Simulation summary

the gas-phase reaction IrCl(cod) + SiH4 → IrH(cod) + SiH3Cl, cod: 1,5-cyclooctadiene by ωB97M(2)//PBE0-D3(BJ) (remark: not checked against measurements) => enthalpy change of the reaction at 298 K 55.5 kJ mol⁻¹
the gas-phase reaction MoOF4 + SiH3NHSiH3 → Mo(N(SiH3)2)(OH)F4, second reactant: a molecular model of an imide bridge; surface modeled: silicon nitride by r2SCAN-D4//ωB97X-D3(BJ) (remark: not checked against measurements) => ΔH of reaction at 298 K 37.3 kJ mol⁻¹
addition reaction Ir(acac)(g) + NH3(g) → IrH(acac)(NH2)(g), acac: acetylacetonate by CCSD(T)//ωB97X-D3(BJ) (remark: the same calculation in ωB97M-V missed its lab check on transition metals' reaction enthalpies) => ΔH of reaction at 298 K -230.2 kJ mol⁻¹
gas-phase oxidative addition Ir(MeCp) + CH4 → IrH(MeCp)(CH3) by r2SCAN-D4//ωB97X-D3(BJ) (remark: the same calculation in ωB97M-V missed its lab check on transition metals' reaction enthalpies; strong spin-orbit coupling is left out) => ΔH of reaction at 298 K -218.4 kJ mol⁻¹
gas-phase reaction AlF3 + H2O2 → Al(OOH)F2 + HF by CCSD(T)//ωB97X-D3(BJ) => ΔH of reaction at 298 K 21.9 kJ mol⁻¹
gas-phase reaction TiCp2(OiPr)2 → TiCp2H(OiPr) + Me2CO by ωB97M(2)//PBE0-D3(BJ) (remark: not checked against measurements) => enthalpy change of the reaction at 298 K 124.7 kJ mol⁻¹
gas-phase reaction TaF4(NEtMe) → TaHF4 + MeN=CHMe by PBE0-D3(BJ) (remark: not checked against measurements) => enthalpy change of the reaction at 298 K 202.7 kJ mol⁻¹, molar reaction entropy Δ_rS_m at 298 K and 1 bar 165 J/(mol K)
abstraction reaction WBr5 + SiH3 → WBr4 + SiH3Br in the gas phase by PW6B95-D3(BJ)//ωB97X-D3(BJ) (remark: the same calculation in ωB97M-V missed its lab check on transition metals' reaction enthalpies; strong spin-orbit coupling is left out) => ΔH of reaction at 298 K -197.6 kJ mol⁻¹